Bi2NiRhO8 (bismuth nickel rhodium oxide) [P2/m]
functional: r²SCAN+U
unsigned quadrupole coupling constant (QCC) of Ni: 21.5 MHz
highest pure quadrupole resonance frequency of nickel: 10.8 MHz
Rh-site Vzz: -16.1 ×10²¹ V/m²
ηQ(Rh): 0.58

Ac2MgIrO6 (actinium magnesium iridium oxide) [P21/c]
functional: DFT-r2SCAN
plasma energy: 0.46 eV
Fermi velocity vF (rms): 0.98 ×10⁵ m/s
ρλ: 241 ×10⁻¹⁶ Ω m²
lowest plasma frequency ωp: 0.43 eV
maximum Drude plasma frequency: 0.49 eV
resistivity × MFP along the best axis: 205 ×10⁻¹⁶ Ω m²

intermetallic Y5ZnAl4 [P4/mmm]
functional: DFT-r2SCAN
interband ε2 at 0.5 eV: 16
interband ε2 at 0.75 eV: 8.9
interband ε2 at 1 eV: 15
interband ε2 at 1.25 eV: 26
interband ε2 at 1.5 eV: 38
interband ε2 at 2 eV: 31

ScNiRhPd [Pmmm]
functional: DFT-r2SCAN
interband ε2 at 0.5 eV: 26
interband ε2 at 0.75 eV: 41
interband ε2 at 1 eV: 36
interband ε2 at 1.25 eV: 21
interband ε2 at 1.5 eV: 21
interband ε2 at 2 eV: 21